At the r2SCAN level, La3Ga2Ge2 (C2/m) shows a permittivity at 633 nm (ε1) of 6.0 and a permittivity at 633 nm (ε2) of 18.
At the r2SCAN level, Y3Ni2Zn9 (Immm) shows a permittivity at 633 nm (ε1) of -8.9 and a permittivity at 633 nm (ε2) of 15.